Simulation summary

Within PBEsol+SOC, tetragonal Ag5Ti (P4/mmm, #123) is found to have a DOS within ~0.2 eV of E_F of 0.625 states/eV per atom, a largest local spin magnetic moment μ_spin of 0.692 Bohr magnetons and a largest magnitude of the atomic orbital moment μ_L of 0.014 Bohr magnetons.
trigonal ordered Al0.5Ga0.5N (P3m1, #156) (-1.2% uniaxial deformation along [0001]) was studied in DFT-PBEsol, where its static relative permittivity equals 9.
CaNi3CuB (P6/mmm) was studied in DFT-r2SCAN, where its heat of formation equals -0.3 eV per atom.
tetragonal Zn2Co4HfGe (P4/mmm, #123) was studied in DFT-r2SCAN, where its heat of formation equals -0.1 eV per atom.
rhombohedral Al7Sb5As2 (R3m, #160) (+1% equibiaxial strain in (0001)) was studied in TPSSh, where its computed smallest valence-to-conduction band gap at the same k-point equals 1.168 eV.
Within DFT-PBEsol, Rh6IrPt (P4/mmm) is found to have a heat of formation of 0.0 eV per atom.
orthorhombic TaSe5 (Cmcm, #63) (-0.5% equibiaxial strain in (100)) was studied in HSE06+D3(BJ), where its average volume per atom equals 23 Å³/atom.
cubic Al2PtRh (Fm-3m, #225) was studied in MACE-MPA-0 (machine-learned potential), where its wavenumber of the lowest-lying optical phonon at the Brillouin zone centre (negative if imaginary) equals 111.6 cm^-1.
Within DFT-r2SCAN, monoclinic Mg6S2Se3Te (Pm, #6) is found to have an electron band mass of 0.26 m₀.
monoclinic NbTlOBr4 (C2, #5) was studied in r²SCAN+rVV10, where its average volume per atom equals 27 Å³/atom.
Within DFT-HSE06, YZnAl (P63/mmc) (-3.6% biaxial strain in the (0001) plane) (remark: doubtful: the average over energy may be far from the value at the Fermi level itself, and can even change the other way) is found to have a DOS within ~0.2 eV of E_F of 0.413 states/eV per atom.
Within DFT-HSE06, Sr3MgFe2O9 (P-3m1) is found to have a magnetic moment of 0.0 μ_B/atom.